At the DFT-PBE level, Pb2AsTaO6 in Fm-3m shows a heat of formation of -1.6 eV atom⁻¹. According to DFT-PBEsol, alpha-Na2MgPb has a heat of formation of -0.2 eV atom⁻¹. At the PBE+D3 level, Sr3SbCl3 in Pm-3m, #221 (remark: doubtful: it includes the strain energy of another functional's geometry) shows a heat of formation of -2.0 eV atom⁻¹. At the DFT-PBE level, ordered Rb0.5Na0.5BiO2 in C2, #5 shows a heat of formation of -1.3 eV atom⁻¹. At the PW91 level, copper sulfate in Pmn21, #31 (remark: doubtful: it includes the strain energy of another functional's geometry) shows a heat of formation of -1.0 eV atom⁻¹. In experiments on CuSO4 (chalcocyanite, Pnma), the formation enthalpy is -184.36 kcal/mol. At the revPBE+D3(BJ) level, antimony selenide in Pnnm, #58 (remark: doubtful: it includes the strain energy of another functional's geometry) shows a heat of formation of -0.2 eV atom⁻¹. When Sb2Se3 (Pnma) is measured, the formation enthalpy is -128.7 kJ/mol (298.15 K). At the DFT-PBEsol level, B3Al3N4P2 in Cm, #8 shows a heat of formation of -0.7 eV atom⁻¹. At the DFT-PBE level, ordered Hf0.5Zr0.5O2 in P21/m, #11 shows a heat of formation of -3.4 eV atom⁻¹. According to MACE-MPA-0 (machine-learned potential), Ag2PbTiO4 in I-4m2, #119 has a heat of formation of -1.4 eV atom⁻¹. At the DFT (LDA) level, Na6AsPO8 in P23, #195 (remark: doubtful: it includes the strain energy of another functional's geometry) shows a heat of formation of -2.1 eV atom⁻¹. According to DFT-PBE, TaPbSe2 in P-6m2, #187 (remark: doubtful: it includes the strain energy of another functional's geometry) has a heat of formation of -0.6 eV atom⁻¹. According to DFT (r2SCAN), MoIrSi in F-43m, #216 has a heat of formation of -0.3 eV atom⁻¹.